Computed values

* otherwise clean Si(001)-2×1, band of the bend of SiH bonded to three Si (2 modes per cell) at the reacting site before the step Cl* + H* → HCl(g) (at the two atoms of one dimer (Si-Cl and Si-H)), 2.4 nm² cell: rev-vdW-DF2 intensity-weighted band centre (harmonic) 593 cm^-1
* α-cristobalite SiO2(101) with 4.9 single silanols per nm², band of the Si-O stretch of OH bonded to Si (mixed with the motion of the slab's own bonds; 2 modes per cell) at the reacting site after the step O-H* + HfBr4 → O-HfBr3* + HBr, 1.6 nm² cell: DFT-PBEsol (remark: such values missed their lab check in r2SCAN+rVV10; the product may have lower forms) intensity-weighted band centre (harmonic) 932 cm^-1